DFT (PBEsol) predicts that Fe2Ru3Ni3 (Pmmm) (uniaxial ε_[010] = +2.4%, ε⊥ = 0) has a density of states within about 0.2 eV of the Fermi level of 1.114 states/eV per atom, a spin polarisation near the Fermi level of 2.63 %, a largest spin moment on one atom of 2.427 μB, an energy relative to the unstrained cell of 7.809 meV/atom and a uniaxial stress, positive in tension of 8.555 GPa.

DFT (PBE) predicts that ScRuCd2 (Fm-3m) has a density of states within about 0.2 eV of the Fermi level of 1.187 states/eV per atom and a mean Fermi velocity of 3.028 10⁵ m/s.

rSCAN predicts that AgAl (R-3m) (-1.2% equibiaxial strain in (0001)) has a density of states within about 0.2 eV of the Fermi level of 0.285 states/eV per atom and a mean Fermi velocity of 10.30 10⁵ m/s.

DFT-LDA predicts that TaWSSe3 (P3m1) has a density of states within about 0.2 eV of the Fermi level of 0.449 states/eV per atom.

DFT (PBEsol) predicts that Al2Cu (I4/mmm) has a density of states within about 0.2 eV of the Fermi level of 0.364 states/eV per atom.

DFT (PBEsol) gives Ni6InAs (P4/mmm) (+2.4% equibiaxial strain in (100)) (remark: doubtful) a density of states within about 0.2 eV of the Fermi level of 0.598 states/eV per atom.

DFT (PBEsol) predicts that L12 NiAu3 (Pm-3m) (+3% uniaxial strain along [110]) (remark: doubtful) has a density of states within about 0.2 eV of the Fermi level of 0.615 states/eV per atom and a mean Fermi velocity of 5.053 10⁵ m/s.

r2SCAN meta-GGA predicts that Ti2SiGe (C2/m) has a density of states within about 0.2 eV of the Fermi level of 0.537 states/eV per atom and a mean Fermi velocity of 3.813 10⁵ m/s.